DFT results

Task: estimate the r2SCAN on r2SCAN+rVV10 geometries result for a surface Al atom (bonded to 5 O, and to S of the adsorbate; 0.8 Å below the adsorbate-free surface's top heavy atom) beside the adsorbed product of the step OH* + EtSH → SEt* + H2O on (0001)-oriented α-Al2O3 with its surface hydroxylated to 15.3 bridging OH per nm² (areal coverage of 0.73 per square nanometer) (remark: the product may have lower forms).
Answer: Bader charge of Al (ground state) 2.47 e and Bader charge of Al (with the core hole, counting its charge) 2.76 e